First-principles data

compound, symmetry, case, theory, resistivity at 300 K [μΩ cm]
tetragonal Sc3Ir2Zn, P4/mmm, -, r²SCAN, 12.9
Ba4CuZn, P4/mmm, on the lattice of Ba4AgZn, GGA-PBEsol, 69.9
tetragonal CaLaYAg, P4mm, -, GGA-PBEsol, 89.9
tetragonal Pd3Ge, I4/mcm, -, r²SCAN, 40.7
hexagonal Mo2BP, P6_3/mmc, -, GGA-PBEsol, 39.9
cubic ZrVW4, F-43m, constrained to the ZrNbW4 lattice, r²SCAN, 20.8
tetragonal Zn2Sc2Zr, I4/mmm, constrained to the Mg2Sc2Zr lattice, GGA-PBEsol, 81.3
tetragonal Mg6In2O, P4/mmm, -, r²SCAN, 17.0
rhombohedral SrAgZnGa, R3m, constrained to the SrPdZnGa lattice, GGA-PBEsol, 26.6
Zn2Ga, P-3m1, -, GGA-PBEsol, 7.3
WRu2Cu, Cmcm, -, r²SCAN, 48.8
TiZn3, P63/mmc, -, r²SCAN, 29.3
tetragonal Nb2MoRu4Rh, P4/mmm, -, GGA-PBEsol, 25.7
HfNb2Ti3N6, P312, -, r²SCAN, 45.4
tetragonal LaIr2B2C, I4/mmm, -, GGA-PBEsol, 14.3
tetragonal WRuCu2, I4/mmm, -, GGA-PBEsol, 17.7